monoclinic CuPdO2 [#10], start: r²SCAN+U by DFT (r2SCAN+U) => Eg (r2SCAN+U starting point of G0W0) 0.36 eV
Ni4CoGeO8 [F-43m], start: r²SCAN+U by DFT (r2SCAN+U) => Eg (r2SCAN+U starting point of G0W0) 0.55 eV